Computed values

r²SCAN run on In5Co2Hf4 (P2/m, #10), (10-1) surface plane finished: surface energy = 1.14 J/m2
r²SCAN run on C40 TaSi2 (P6422), (10-13) surface finished: surface energy = 2.32 J/m2
r²SCAN run on Ni9Li13O22 (P-1, #2), (10-1) surface plane finished: surface energy = 1.00 J/m2
r²SCAN run on cubic Ti2C, (111) surface plane finished: surface energy = 2.47 J/m2
r2SCAN+rVV10 run on Cu3Pd4Sb (Pmma, #51), (110) surface plane finished: surface energy = 1.80 J/m2
r²SCAN run on SnCd2O4 (R-3, #148), (01-12) surface plane finished: surface energy = 0.86 J/m2
r2SCAN+rVV10 run on Rh4NaAs12 (Im-3, #204), (110) surface plane finished: surface energy = 1.27 J/m2
r²SCAN run on AlYb3O (Pm-3m, #221), (110) surface plane finished: surface energy = 1.03 J/m2
RPBE run on PdAu3 (I4/mmm), (111) surface finished: surface energy = 0.78 J/m2
r²SCAN run on ErTaC2 (R-3m), (10-14) surface finished: surface energy = 1.44 J/m2
r²SCAN run on Rh4La3P4 (Immm, #71), (103) surface plane finished: surface energy = 1.15 J/m2
r²SCAN run on Ta3Si4 (I4/mmm, #139), (107) surface plane finished: surface energy = 2.06 J/m2